First-principles data

We ran r2SCAN+rVV10 on Au_4/O-TiN(111) (full O layer on the next N sites) (lowest-energy structure found, unreacted with the surface) (remark: this method missed its lab check; rests on an intact structure that is metastable against reacting with the surface; an idealized termination) and found that its Eb/n relative to isolated adatoms (positive = attractive) is 1.54 eV, its energy to remove one atom from the cluster as an isolated adatom is 1.71 eV, its per-atom energy with the bulk metal as zero is 1.68 eV, its cohesive energy per atom of the adsorbed cluster, including its bonding to the surface, vs. free atoms (positive = bound) is 2.14 eV and its E_frag (2 + 2 atoms, fragments adsorbed) is 1.57 eV.